the surface formed by adsorbing HF on bare rutile GeO₂(110) at an areal density of 8.4 nm⁻² (simulation cell with a 1.07 nm² cross-section parallel to the surface) was studied in r²SCAN+rVV10 (remark: from a provisional projection; sensitive to the slab's thickness), where its bond-averaged F-Ge ICOHP for added F atoms with Ge coordination number 1 equals -6.38 eV and its mean BO(F–Ge) by ICOBI, added F bonded to 1 Ge equals 0.52.